Computed values

At the r²SCAN level, the (101) surface of YPd2B2C in I4/mmm shows a surface energy of 1.6 J/m².
According to r²SCAN, PtCaSi in P2₁3 has a shear modulus of 24 GPa and a Young's modulus of 65 GPa.